r²SCAN run on cubic Ca2TiO4 [Fd-3m] finished: modulus of rigidity = 64 GPa, modulus of elasticity in tension = 166 GPa
r²SCAN run on tetragonal LiRuAl2 [P4/mmm] finished: modulus of rigidity = 85 GPa